Compound; Symmetry; Case; experiment; Functional; Remark; Result
Ti2TaWC4; R-3m; -; -; r2SCAN meta-GGA; -; net magnetic moment μ 0.0 μB per atom
MgTi2Ta2N6; C2/m; -; -; r2SCAN meta-GGA; -; formation enthalpy -1.5 eV atom⁻¹
In4AsP3; I-42m; -; -; r2SCAN+rVV10; -; "shear modulus 32 GPa; Young's modulus (Y) 84 GPa"
NbVAl2; P4/mmm; -; -; r2SCAN meta-GGA; -; "shear modulus 63.4 GPa; Young's modulus (Y) 166 GPa"
MgNiO2; I41/amd; temperature: 300, mass of: Mg, mass: 58.7; -; Boltzmann equation in r2SCAN+U, with Mg's mass set to 58.7; without scattering by spins; "b-axis lattice thermal conductivity κl at T = 300 K from Boltzmann transport theory in r2SCAN+U, with one element assigned a different mass 38.71 W m-1 K-1; lattice thermal conductivity along the c axis at 300 K (BTE, r2SCAN+U, one element's mass altered) 37.57 W m-1 K-1"
GaGe2Si2As; P3m1; -; -; r2SCAN meta-GGA; -; net magnetic moment μ 0.0 μB per atom
TaNb2Bi; P42/mmc; -; -; r2SCAN, with independent particles; -; "film extinction coefficient at 193 nm 2.33; index of refraction of the film at 193 nm 1.85; film thickness required to reach an optical density of 3 at 193 nm 46 nm"
clinopyroxene cobalt metagermanate; -; -; -; r2SCAN+U; -; formation enthalpy -1.7 eV atom⁻¹
MgPdF6; Pn-3; gap: HSE06, wavelength: 193, period: 100, width: 30, height: 150; -; Meep, on r2SCAN with the gap of HSE06; -; "wire grid polarizer contrast ratio at 193 nm 26.3 dB; transmittance of the wire-grid polariser at a wavelength of 193 nm 32 %"
SrLa2Nb2WO12; P21/c; -; -; r2SCAN meta-GGA; -; "κL along a at 600 K (BTE, r2SCAN) 1.28 W m-1 K-1; κ_lat,b (600 K, BTE, r2SCAN) 1.39 W m-1 K-1; κph ∥ c (600 K, BTE, r2SCAN) 1.51 W m-1 K-1; mean free path above which phonons carry half of the heat at 600 K (Boltzmann transport, r²SCAN) 5.0 nm; isotopically pure average lattice thermal conductivity at 600 K (r2SCAN, BTE) 1.39 W m-1 K-1; fractional four-phonon contribution to the inverse lifetime of heat-carrying phonons at 600 K from Boltzmann transport theory at the r2SCAN level 11.5 %"
LaAlF6; R-3m; -; -; HSE06, on the structure from r2SCAN, of the electrons alone, at long wavelengths; -; "HSE06-calculated refractive-index anisotropy Δn 0.015; HSE06 refractive index 1.548"
Bi7Pt10O24; P1; -; -; r2SCAN meta-GGA; -; volume per atom 13 A^3/atom
In3Al2BiSb4; R3m; -; -; HSE06+D3; -; net magnetic moment μ 0.0 μB per atom
SiO2; P212121; (001) surface; SiO2 (phase not stated): mean surface energy 0.307 J/m² (silica); r2SCAN meta-GGA; -; specific surface energy 2.1 J m⁻²
joséite-B (Bi4Te2S); -; -; -; HSE06 with spin-orbit coupling; -; "HSE06+SOC band gap 0.00 eV; HSE06 topological band gap 0.00 eV"
Mg5Tl2Ga; I4/mcm; (111) surface; -; r2SCAN meta-GGA; -; vacuum work function 3.8 eV
BOF; Pbca; -; -; r2SCAN meta-GGA; -; bulk elastic modulus 35 GPa
Lu3Au3Sb4; I-43d; -; -; r2SCAN meta-GGA; -; "mass per unit volume 11.34 g cm⁻³; energy above the convex hull of competing phases -11 meV per atom; energy of cohesion 4.13 eV atom⁻¹"
MgInSb; P4/nmm; -; -; r2SCAN+rVV10; -; bulk elastic modulus 35 GPa
Cd3In; R-3m; -; -; G0W0 from r2SCAN; -; "inelastic lifetime τ of 2 eV electrons in the G0W0 approximation 15.2 fs; mean free path for inelastic scattering of 2 eV electrons at the G0W0 level 23.3 nm; mean free path for inelastic scattering of 5 eV electrons at the G0W0 level 4.6 nm; G0W0 hole lifetime at 2 eV 9.8 fs; hot-hole inelastic mean free path λh at 2 eV from one-shot GW 14.0 nm"
BaGa2Si2As2; R-3m; -; -; r2SCAN+rVV10; -; bulk elastic modulus 67 GPa
Tl5V3O12; C2/c; -; -; r2SCAN+U; -; volume per atom 17 A^3/atom
HgGe3Si4As2; P-3m1; -; -; r2SCAN+rVV10; -; "mass per unit volume 4.88 g cm⁻³; energy above the convex hull of competing phases 59 meV per atom; energy of cohesion 3.82 eV atom⁻¹"
PF3 (phosphorus trifluoride); Pnma; -; -; HSEsol; -; net magnetic moment μ 0.0 μB per atom
Sc2AsSe; R-3m; spin-orbit: if heavy; -; r2SCAN meta-GGA; -; ρ(300 K) for 8 nm × 8 nm wire (r2SCAN, SOC-corrected where applicable) 36.3 uOhm cm
ThPt; Cmcm; -; -; r2SCAN meta-GGA; -; formation enthalpy -1.3 eV atom⁻¹
K2LiP; R3m; temperature: 300; -; Boltzmann equation in PET-MAD, on a structure that the potential relaxed and DFT didn't; -; "mean phonon thermal conductivity κph at 300 K from the Peierls-Boltzmann equation with a learned interatomic potential 1.43 W m-1 K-1; phonon thermal conductivity in the direction of highest conductivity at 300 K from Boltzmann transport calculations with an ML potential 1.61 W m-1 K-1; lattice contribution to the thermal conductivity at 300 K, minimized over direction (Boltzmann equation, ML interatomic potential) 1.07 W m-1 K-1; max/min LTC anisotropy at 300 K (MLIP-BTE) 1.51; κL,avg (300 K, isotopically pure, BTE, MLIP) 1.44 W m-1 K-1; mean frequency-normalised phonon linewidth at 300 K from MLIP-based Boltzmann transport 5.64 %"
Cs2PbMgTe4; I-42m; -; -; r2SCAN+rVV10; -; "mass per unit volume 5.35 g cm⁻³; energy of cohesion 2.93 eV atom⁻¹"
Mg4HgCd2ZnSb16; I222; -; -; r2SCAN+rVV10; -; bulk elastic modulus 35 GPa
ScGa3O3N2; P63/mmc; temperature: 300; -; Boltzmann equation in PET-MAD, on a structure that the potential relaxed and DFT didn't; -; "mean phonon thermal conductivity κph at 300 K from the Peierls-Boltzmann equation with a learned interatomic potential 24.38 W m-1 K-1; phonon thermal conductivity in the direction of highest conductivity at 300 K from Boltzmann transport calculations with an ML potential 28.75 W m-1 K-1; lattice contribution to the thermal conductivity at 300 K, minimized over direction (Boltzmann equation, ML interatomic potential) 15.64 W m-1 K-1; max/min LTC anisotropy at 300 K (MLIP-BTE) 1.84; κL,avg (300 K, isotopically pure, BTE, MLIP) 25.00 W m-1 K-1; mean frequency-normalised phonon linewidth at 300 K from MLIP-based Boltzmann transport 1.53 %"
delafossite CuFeO2; R-3m; temperature: 300; -; r2SCAN+U; -; "r2SCAN+U BTE 4ph share of heat-carrying phonon scattering at T = 300 K 18.5 %; r2SCAN+U BTE phonon MFP at 50% thermal conductivity accumulation at 300 K 78.1 nm"
Be2NiO3; Cmc21; -; -; r2SCAN meta-GGA; -; formation enthalpy -2.3 eV atom⁻¹